chalcopyrite CuBSe2 [I-42d, no. 122] by DFT-r2SCAN -> band gap pressure coefficient -19.8 meV/GPa, theoretical volume deformation potential of the band gap a_V 1.93 eV, theoretical derivative of the smallest direct gap with respect to ln V 1.93 eV, K 97.7 GPa
AgNiInF6 [P-31c, no. 163] by r2SCAN+U -> C11 109 GPa, C12 68.6 GPa, C13 40.4 GPa, C33 42.3 GPa, C44 14.5 GPa, C15 5.2 GPa
LaPd4Te2 [P4_2/mnm, no. 136] by DFT-r2SCAN -> formation enthalpy -0.81 eV per atom
La3IrGa3Si2 [P-62m, no. 189] by DFT-r2SCAN -> mean imaginary dielectric constant ε₂ due to interband transitions at wavelengths of 800 to 2500 nm 18
FeCo8Ir2 [C2/m, no. 12] by DFT-r2SCAN -> DOS at the Fermi level (SOC included) 0.75 per eV per atom, cohesive energy with SOC 4.93 eV per atom
Rb4Sc3UTe8 [R-3m, no. 166] by r2SCAN+rVV10 -> average Bader volume of Rb 29.5 Å³, average Bader volume of Sc 12.3 Å³, average Bader volume of U 23.8 Å³, average Bader volume of Te 47.7 Å³
CaWBO5 [C2/c, no. 15] by DFT-HSE06 -> theoretical E_gap 1.25 eV
Ca2SiO4 [C2] by r2SCAN with spin–orbit coupling -> spin splitting of the valence band 2 meV, spin-splitting energy ΔE (CB) 0.00 meV
TiTa2W3 [P4/mmm] by DFT-r2SCAN -> avg. Bader charge (Ti) 1.20 e, avg. Bader charge (Ta) 0.66 e, avg. Bader charge (W) -0.84 e
MgPtAl3 [P2_1/m, no. 11] by DFT-r2SCAN -> avg. Bader charge (Mg) 1.51 e, avg. Bader charge (Pt) -4.43 e, avg. Bader charge (Al) 0.97 e
WO2 [Fm-3m, no. 225] by r2SCAN+U -> B/G 1.62, v_l 6.89 km/s, transverse speed of sound 4.01 km/s, average sound speed v_avg 4.45 km/s, Θ_D 612 K, amorphous limit of the lattice thermal conductivity 1.8 W/m·K
V2Rh3Pt4 [C2/m, no. 12] by DFT-r2SCAN -> avg. Bader charge (V) 1.37 e, avg. Bader charge (Rh) -0.16 e, avg. Bader charge (Pt) -0.56 e
C22H24N2O6S [P1, no. 1] by r2SCAN+rVV10 -> band gap pressure coefficient -105 meV/GPa, theoretical volume deformation potential of the band gap a_V 1.21 eV, theoretical derivative of the smallest direct gap with respect to ln V 1.14 eV, K 11.5 GPa
CaNbN2 [R-3m, no. 166] by DFT-r2SCAN -> cell volume per atom 12.1 A^3/atom
Sr5Zn2Ga5 [C2/m, no. 12] by DFT-r2SCAN -> zz component of the Zn electric-field-gradient tensor in its principal axis system 7.21 ×10²¹ V/m², EFG asymmetry (Zn) 0.60, magnitude of the Zn quadrupole coupling constant 21.3 MHz, highest pure quadrupole resonance frequency of zinc 6.01 MHz
Mg2PdAg [P4/mmm, no. 123] by DFT-r2SCAN -> CIELAB lightness L* 86, CIELAB a* 13, CIELAB b* 3, C*_ab 13